DFT results

Crystal	Space group	Case	Method	Remark	Result	experiment
rutile zinc fluoride	-	-	r2SCAN meta-GGA	-	formation energy per atom -2.6 eV atom⁻¹	formation enthalpy = -764.4 kJ/mol (298 K, fluorine bomb calorimetry)
BiPd2Te2	P63/mmc	neutral Te vacancy, Te-rich	r2SCAN+rVV10	-	E_form 1.6 eV	-
Bi2CeLi3	P-3m1	-	r2SCAN+rVV10	-	bulk modulus B 40 GPa	-
LaAsTe	Pnma	-	QSGW with the vertex	-	quasiparticle band gap from QSGW including vertex corrections 0.54 eV; smallest direct gap in vertex-corrected quasiparticle self-consistent GW 0.58 eV	-
Pd8Sn2As	P4/mmm	(112) surface	DFT-LDA	-	surface energy per unit area 1.6 J m⁻²	-
Y2Ba2O5	C2/m	H_i center	r2SCAN meta-GGA	-	ΔV on adding one H atom 3.5 Å³; Δμ_tot of the cell upon incorporation of a single H atom 0.00 Bohr magnetons	-
monazite-type neodymium arsenate	-	-	r2SCAN meta-GGA	-	formation energy per atom -2.6 eV atom⁻¹	-
AlB2-type tungsten diboride	-	-	r2SCAN meta-GGA	-	mass per unit volume 13.00 g/cc; E_coh 6.83 eV atom⁻¹; total DOS at the Fermi energy 0.429 per eV per atom	WB2 (hexagonal): density = 12.75 g/cm³
Cu2Y7Te2	Imm2	-	r2SCAN meta-GGA	-	rigidity modulus 32 GPa; elastic modulus (E) 82 GPa	-
Ce3In4Ge	I4/mcm	-	r2SCAN+rVV10	the magnetic order is undecided	net magnetization 0.1 Bohr magnetons per atom	-
Ge3TeSe2	P3m1	-	HSE06 hybrid DFT	-	theoretical minimum direct energy gap 0.77 eV	-
Al5AgSc	P4/mmm	(001) surface plane	r2SCAN meta-GGA	-	work function Φ 4.3 eV	-
YCoO3 (yttrium cobaltite)	Pnma	-	r2SCAN+rVV10	-	volume per atom 10 A^3/atom	-
ScPdGa	Pnma	(101) surface	DFT (PBEsol)	-	work function Φ 3.8 eV	-
Co7Ti	Fm-3m	-	r2SCAN meta-GGA	-	maximum local moment m_max 2.05 Bohr magnetons; magnetization 1.36 T; absolute DOS spin polarization at EF 71 %; FM stabilisation energy against the most favourable competing order 123 meV per magnetic atom	-
Y15Pt16AgP16	Fmm2	-	r2SCAN meta-GGA	-	bulk modulus B 134 GPa	-
BaMn2Sn2	I4/mmm	-	r2SCAN meta-GGA	-	net magnetization 0.0 Bohr magnetons per atom	-
Ga6Pt4Zr	P-6m2	-	r2SCAN meta-GGA	-	bulk modulus B 159 GPa	-
Pd6ZrDy	Fm-3m	-	r2SCAN meta-GGA	4f moments left out	net magnetization 0.0 Bohr magnetons per atom	-
BeRu2Ta	Fm-3m	-	r2SCAN meta-GGA	-	formation energy per atom -0.4 eV atom⁻¹	-
Al32O	Pm-3m	spin-restricted	r2SCAN meta-GGA	-	mass per unit volume 2.83 g/cc; E_coh 3.63 eV atom⁻¹; total DOS at the Fermi energy 0.383 per eV per atom	-
Ir2AlO6	P321	-	r2SCAN meta-GGA	-	mass per unit volume 9.49 g/cc; ΔE vs. competing phases 56 meV/atom; E_coh 5.39 eV atom⁻¹; total DOS at the Fermi energy 0.44 per eV per atom	-
SnTiNi2	Fm-3m	(110) surface plane	PET-MAD	-	adsorption energy of intact H2O from a machine-learned potential, with geometries optimized by the same potential -0.92 eV	-
stannite InZn2CuS4	I-42m	-	r2SCAN+rVV10	-	proportion of the equilibrium crystal habit covered by {001} faces 1.4 %	-
polarite (BiPbPd2)	-	element: Pd	r2SCAN, with a core hole	-	average Pd 3d5/2 binding energy (core-hole method) 336.02 eV; largest Pd 3d5/2 core-level shift between any two sites 0.12 eV	-
AlLa5Si2O13	Pm	-	HSE06 hybrid DFT	-	theoretical minimum direct energy gap 6.15 eV; theoretical Eg^SOC 6.11 eV	-
Cr2Ti2C3	R-3m	-	r2SCAN meta-GGA	-	mass per unit volume 5.31 g/cc; ΔE vs. competing phases 10 meV/atom; E_coh 6.15 eV atom⁻¹; total DOS at the Fermi energy 0.38 per eV per atom	-
Ag2HgSnTe4	I-42m	-	r2SCAN+rVV10	-	rigidity modulus 13 GPa; elastic modulus (E) 34 GPa	-
YCa3Te4	Cmmm	-	r2SCAN+rVV10	-	elongation of the equilibrium crystal shape 1.04; degree of flatness of the equilibrium particle shape 1.01; average surface energy of the equilibrium crystal shape 0.499 J m⁻²; 5 nm particle formation energy -1.675 eV atom⁻¹; particle sphericity from the Wulff construction 0.81	-
LiNbO3-type magnesium titanate	R3c	V_O[0] center, O-rich conditions	HSE06 hybrid DFT	-	E_form 6.3 eV	-
Nb2TiTe6	C2/m	-	r2SCAN+D4	the magnetic order is undecided	net magnetization 0.1 Bohr magnetons per atom	-
Al2Pd2La	P4/nmm	(111) surface plane	r2SCAN+rVV10	-	work function Φ 3.7 eV	-